According to PBEsol, VNi₁₂Ga₃ in P4/mmm, no. 123 has a formation energy of -0.33 eV per atom.
According to LDA, Ta₂W₅ in R3̄m, no. 166 (remark: doubtful: it includes the strain energy of another functional's geometry) has a formation energy of -0.09 eV per atom.
According to HSE06, orthorhombic perovskite MgTiO3 in Pnma has a formation energy of -3.02 eV per atom. As measured, MgTiO3 (R-3) has a formation enthalpy of -1576.2 kJ/mol.
According to MACE-MPA-0+D3(BJ) (machine-learned potential), HfZrTiPtS₈ in P2/m, no. 10 has a formation energy of -1.23 eV per atom.
At the HSE06 level, MgSbSe₂I in C2/m, no. 12 shows a formation energy of -0.81 eV per atom.
At the LDA level, Rb₂LiCrI₆ in P3̄m1, no. 164 shows a formation energy of -1.44 eV per atom.
At the MACE-MPA-0 (machine-learned potential) level, LaZnAl in C2/m, no. 12 shows a formation energy of -0.44 eV per atom.
According to HSE06+D3(BJ), a nanosheet of Ga₃SeS₂ in Cm, no. 8 (layer number N = 1) (remark: doubtful: it includes the strain energy of another functional's geometry) has a formation energy of -0.70 eV per atom.
At the HSE06 level, Ba₂YO₃F in P4/nmm, no. 129 shows a formation energy of -3.30 eV per atom.
According to PBEsol, AuAgCu₂ in Pmmm, no. 47 has a formation energy of 0.01 eV per atom.
According to r²SCAN, Rb3TlLa2In2O8 in C2/m has a formation energy of -2.16 eV per atom.
According to vdW-DF2, silver indium sulfide (AgInS₂) in Pna2₁, no. 33 (remark: doubtful: it includes the strain energy of another functional's geometry) has a formation energy of -0.51 eV per atom.
According to MACE-MPA-0 (machine-learned potential), V₂Se₃ in Cm, no. 8 has a formation energy of -0.63 eV per atom.
At the PET-OMat-S (machine-learned potential) level, ZrRuIn in Cmcm, no. 63 shows a formation energy of -0.34 eV per atom.
According to PBEsol, Y₂Sc₂Ge₂N in I4/mmm, no. 139 has a formation energy of -1.28 eV per atom.
According to WC, Au₃In₅Sb in Imm2, no. 44 (remark: doubtful: it includes the strain energy of another functional's geometry) has a formation energy of -0.22 eV per atom.